Calculated properties

Formula; Symmetry; System; Method; Remark; Result
BaBr2F8 (barium tetrafluorobromate); I-4; sulfur atom occupying a fluorine lattice site (site 2 of 4), substituted fraction x = 1/32; DFT-LDA; doubtful: it includes the strain energy of another functional's geometry; substitution energy 3.89 eV
chalcopyrite copper indium diselenide; I-42d; nickel atom occupying a copper lattice site, doped with 10% nickel; r2SCAN meta-GGA; doubtful: the run may have ended in a false, metastable or unconverged electronic or spin state; "lattice constant a 5.792 Å; lattice constant c 11.71 Å; mean distance from the doped site to its 4 nearest neighbours 2.383 Å; change in volume per atom -0.016 %"
FeCo5Al6; Cmmm; -; DFT (PBEsol); -; elastic Debye temperature 681.3 K
Pb2CdSeTe2 (010); Imm2; 12.4 Å thick film; HSE06 hybrid DFT; -; theoretical smallest direct gap 0.704 eV
Mo3Pd13; Amm2; -; r2SCAN+rVV10+SOC; -; density of states within about 0.4 eV of the Fermi level 0.852 states/eV per atom
Ti6P2O; C2/m; -; r2SCAN meta-GGA; -; formation energy -1.43 eV per atom
CdGeO3 (cadmium metagermanate); C2/c; (001) surface, 5.3 Å thick film; HSE06 hybrid DFT; -; electron affinity 4.07 eV
Ti4WCo3 (110); P4/mmm; 6.4 Å thick film; r2SCAN meta-GGA; -; "mean distance to the nearest neighbour 2.500 Å; distance between the film's outermost nuclei 4.439 Å; shortest distance between two atoms 2.368 Å"
Cd4SnS5; I4/mmm; neutral vacancy on the cadmium sublattice (site 2 of 2), simulation box of 50 atoms; BEEF-vdW; -; density of states within about 0.4 eV of the Fermi level 0.127 states/eV per atom
La3Al2; P4/mbm; -; PET-OMat-S (machine-learned potential); -; "elastic constant C44 26.97 GPa; Poisson's ratio (Hill average) 0.328"
Ir4CoAl5; P4/mmm; (110) surface, 4.2 Å film; BEEF-vdW; -; "density of states within about 0.2 eV of the Fermi level 0.770 states/eV per atom; spin polarisation near the Fermi level -24.69 %; largest spin moment on one atom 1.175 μB"
Sr2Nb2O7 (strontium pyroniobate); Cmc21; -; SevenNet-l3i5 (machine-learned potential); -; formation energy -2.86 eV per atom